HSE06@PBE predicts that rhombohedral strontium nitride chloride (Sr2NCl) (R-3m) (+1% (0001) biaxial strain) has a computed E_g of 3.03 eV.